Simulation summary

gas-phase dissociation AlCl(NEtMe) → AlCl + NEtMe
functional: PBE0-D3(BJ)//ωB97X-D3(BJ)
remark: not checked against measurements
bond dissociation energy at 0 K: 1.90 eV

indium zinc oxide (amorphous, 1 In per 2 Zn), O atom (neighbours Zn at 1.92 Å (which has 4 O), In at 2.02 Å (4 O), In at 2.05 Å (5 O); 2.64 Å from the defect) at an O vacancy holding one H (charge +1; as H on metal; the missing O was bonded to 3 In and 1 Zn; nearest metals Zn at 2.1 Å, In at 2.1 Å, In at 2.6 Å, In at 3.1 Å and In at 3.2 Å)
functional: LAK ΔSCF on r2SCAN geometries
remark: not checked against measurements; a learned potential made the glass; without the cell's charged background, about 0.2 eV higher per unit of positive charge
core-level O 1s binding-energy shift (relative to its element's mean in the defect-free film): -0.09 eV

4H-CSi (P6₃mc), calcium replacing carbon, 2b site, 4 Si neighbours, mean distance 1.88 Å, μi = μi(elemental phase)
functional: HSE
remark: not checked against measurements
formation energy with Fermi level in mid gap: 10.42 eV
most stable charge with Fermi level in mid gap: 2 e
formation energy with Fermi level at valence band top (charge +4): 5.81 eV
formation energy with Fermi level at valence band top (charge +3): 6.27 eV
formation energy with Fermi level at valence band top (charge +2): 7.28 eV
formation energy with Fermi level at valence band top (charge +1): 8.91 eV

CH₃OH on acac-precovered Rh(111) (1.9 acac/nm²), 1.57 nm² cell, acac: acetylacetonate
functional: RPBE//rev-vdW-DF2
remark: the same calculation in rev-vdW-DF2 missed its lab check on clean surfaces; the clean surface's cell may differ in width
change in adsorption energy from the clean surface (positive if weaker): -0.02 eV

α-quartz SiO₂(0001) slab with 4.9 HF adsorbed per nm² of its initially bare, Si–O–Si-bridged face, 1.44 nm² surface cell
functional: RPBE//r2SCAN+rVV10
remark: a rebuilt layer, which a real surface needn't reach
shift of the vacuum level from the unmodified surface (against the potential deep in the slab): -0.03 eV

substrate-free HfO₂ film 6 cation layers thick, cut parallel to the (001) plane of the non-polar Pbcn crystal, Miller indices referred to a 4.9 × 5.7 × 5.2 Å cell, 2 H₂O adsorbed per 28 Å² surface cell on each side
functional: HSE06 on r2SCAN+rVV10 geometries
remark: not checked against measurements
energy relative to the bulk monoclinic (P21/c) phase and free H2O at 0 K: 22.4 meV per cation
energy of the crystal that it was cut from relative to the bulk monoclinic (P21/c) phase: 65.5 meV per cation

the fcc Rh(111) / one sheet of 2H-MoS2 / fcc Rh(111) junction, listed from the bottom up, matched at 4:3:4 surface cells, strained by up to 1.3%, each crystal's close-packed rows turned from the last one's by 30° then 30°, the two leads twinned, taking the sheet's zigzag rows
functional: r2SCAN + Landauer transport
remark: this method missed its lab check on sharp joins of pure metals; an idealized interface
specific resistance: 1.82 fΩ m²
mean electron reflection probability: 80.1 %
Landauer conductance per area: 0.4395 ×10¹⁵ S/m²

Al₂O₃/Mo(111) interface with a thin melt-quenched Al₂O₃ layer on bcc Mo, layer atom density 48 per nm², sample mean (N = 2), simulation cell area 155 Å²
functional: r²SCAN
remark: not checked against measurements; a learned potential made the layer
fraction of reflected electrons that keep their in-plane wavevector: 0.62
fraction of electrons reflected into another band: 0.52

low-density a-InGaZnO₄ (ρ = 4.75 g/cm³), Ga atom (bonded to 4 O at 1.82 to 1.88 Å) (the lower in coupling of 2 such), undefected host, quenched structure no. 7
functional: LAK on r2SCAN geometries
remark: such values missed their lab check; a learned potential made the glass
quadrupole coupling C_Q of ⁷¹Ga: -10.6 MHz

the gas-phase reaction GeH3(tBu) → GeH2 + isobutane
functional: PBE0-D3(BJ)
magnitude of the transition state's imaginary frequency: 1005 cm-1
Ge-H distance in the transition state (breaking bond): 1.522 Å
Ge-C distance in the transition state (breaking bond): 2.438 Å
C-H distance in the transition state (forming bond): 1.727 Å

Ir substituted at the W position in non-crystalline W₅₀Si₂₀N₃₀, avg. over sites
functional: RPBE on r2SCAN geometries
remark: not checked against measurements; a learned potential made the glass; the glass settled further at some sites; other atoms move most in some hops; sites were chosen for an easy hop of the host's atom
barrier to hop into a neighbouring W vacancy: 0.74 eV
activation energy of the vacancy hop relative to W's own (barrier difference less binding): -0.91 eV

a-InGaZnO (In:Ga:Zn = 1:4:1), O atom (bonded to 4 Ga; to 3 Ga without the defect; 2.64 Å from the defect) at an O vacancy holding one H (charge -1; as H on metal; the missing O was bonded to 3 Ga; nearest metals Ga at 1.5 Å, Ga at 1.6 Å, Ga at 2.1 Å, Ga at 2.7 Å and Ga at 3.4 Å)
functional: r²SCAN
remark: not checked against measurements; a learned potential made the glass; metals trap two of the electrons, and in HSE06 such forms are almost never as stable as charge +1; without the cell's charged background, about 0.2 eV higher per unit of positive charge; with the core hole its sign may differ
initial-state O 1s binding-energy shift (relative to its element's mean in the defect-free film): 0.53 eV
initial-state O 1s binding-energy shift (relative to the same atom without the defect): 0.33 eV

dimerized Si(100)-(2×1) slab with one Si–NH₂ and one Si–H bond per dimer (all Si–NH₂ on the same side of the row), band of the rock of NH2 bonded to Si (mixed with the Si-N stretch of NH2 bonded to Si; the lower in wavenumber of 2 such; 3 modes per cell) at the reacting site after the step N-H* + MoO2Cl2 → N-MoO2Cl* + HCl, cell area 1.2 nm²
functional: rev-vdW-DF2
remark: not checked against measurements; the product may have lower forms
infrared intensity (per cell, field normal to the surface): 2.9 km/mol

Co(CH3CH(CH3)NCHCHNC(CH3)CH3)(iPr-dad) adsorbed on Al/Co-terminated CoAl(110), iPr-dad: 1,4-diisopropyl-1,4-diazabutadiene
functional: RPBE//rev-vdW-DF2
remark: the same calculation in rev-vdW-DF2 missed its lab check; the program warned about an electronic state
formation energy (against Co(s), CH4(g), NH3(g) and H2(g)): 19.89 eV

(001)-oriented polar orthorhombic ZrO₂ film (space group Pca2_1) between two short-circuited IrAl(110) electrodes, 8 cation planes thick, CsCl-type IrAl strained to fit the film, abrupt single-domain model, polarization counted from cubic fluorite, at the interface that the polarization points away from
functional: r2SCAN+rVV10
remark: not checked against measurements; the film reconstructed here
areal density of contacts from the film's Zr to the electrode's Ir: 11.3 per nm²
shortest length of contacts from the film's Zr to the electrode's Ir: 2.89 Å
mean length of contacts from the film's Zr to the electrode's Ir: 3.23 Å
areal density of contacts from the film's Zr to the electrode's Al: 12.5 per nm²
shortest length of contacts from the film's Zr to the electrode's Al: 3.04 Å
mean length of contacts from the film's Zr to the electrode's Al: 3.27 Å

Mg-doped BaTiO₃ perovskite (1 Mg replacing Ba per 8 f.u.), space group P4mm, zero stress
functional: r2SCAN+rVV10
remark: not checked against measurements
effective coordination number of Mg: 4
largest displacement of Mg from its ideal site: 1.16 Å
mean bond length of Ti: 1.937 Å
shortest bond of Ti: 1.793 Å
effective coordination number of Ti: 5
largest displacement of Ti from its ideal site: 0.28 Å

two-atom system of uncharged H and Re in free space, positive sign corresponds to δ+ on Re, lowest electronic state obtained
functional: scalar-relativistic r2SCAN
dipole moment (0.7 Å apart): 0.70 D
dipole moment (0.8 Å apart): 0.76 D
dipole moment (0.9 Å apart): 0.78 D
dipole moment (1 Å apart): 0.80 D
dipole moment (1.1 Å apart): 0.83 D
dipole moment (1.2 Å apart): 0.87 D

AlSb (F4̄3m), (110) antiphase boundary, biaxially stretched by 2% in the plane, recurring with a period of 30 Å
functional: r²SCAN
remark: not checked against measurements
calculated band gap narrowing: 0.293 eV
valence band edge relative to the perfect crystal's: 0.236 eV
conduction band edge relative to the perfect crystal's: -0.058 eV

Ru (P63/mmc), free-standing 1.07 nm thick (0001) film, 5 atomic layers, with 7.9 H atoms/nm² adsorbed in an ordered layer on the top face, 300 K, current along [1-100]
functional: r²SCAN
remark: not checked against measurements
ballistic conductance per width (Fermi level shifted by -0.2 eV): 20.2 G₀/nm
ballistic conductance per width (Fermi level shifted by -0.1 eV): 21.7 G₀/nm
ballistic conductance per width (Fermi level shifted by +0.1 eV): 21.9 G₀/nm
ballistic conductance per width (Fermi level shifted by +0.2 eV): 21.8 G₀/nm

N₅Ta₄ (I4/m), diffusion of interstitial silicon
functional: HSE06 on r2SCAN geometries
remark: not checked against measurements; a hybrid on so coarse a k-mesh is unreliable in a metal
migration barrier (in all three dimensions): 4.52 eV

reaction IrO₂(OH)₂(g) + e⁻ → IrO₂(OH)⁺(g) + OH(g) + 2e⁻
functional: B2GP-PLYP-D3(BJ)//ωB97X-D3(BJ)
remark: not checked against measurements; spin-contaminated
thermochemical threshold energy at 0 K: 12.31 eV

glassy AlF₃, reaction Al* + 3 F* + 2 Ga(NMe2)3(g) → Al vacancy + AlF(NMe2)2(g) + 2 GaF(NMe2)2(g) at a top Al atom (originally bonded to 5 F), 1.39 nm² surface cell
functional: ωB97M-V//r2SCAN+rVV10
remark: r2SCAN+rVV10 missed its lab check on which materials etch; one site of one small amorphous model
overall reaction energy per atom removed: 4.76 eV

indium gallium oxide (amorphous, 2 In per 1 Ga), Ga atom (bonded to 6 O; 3.69 Å from the defect) at interstitial H (charge +1; as a hydroxyl; nearest metals Ga at 2.5 Å, Ga at 2.6 Å, Ga at 2.6 Å, In at 2.8 Å and In at 2.9 Å)
functional: r²SCAN
remark: such values missed their lab check; a learned potential made the glass
quadrupole coupling C_Q of ⁷¹Ga: 23.9 MHz
field-gradient asymmetry η: 0.54

Cu (Fm3̄m), cleavage along a (111) plane doped with Re at Cu sites, 4.52 Re atoms/nm² (1 per 4 primitive surface cells), charge-neutral supercell, cleaved between atomic layers 2.06 Å apart
functional: r²SCAN
remark: not checked against measurements
change in the rigid work of separation per Re atom (from the pure crystal's): 0.40 eV
peak traction (in rigid separation): 25.1 GPa
relative change in the peak traction (from the pure crystal's): 12.9 %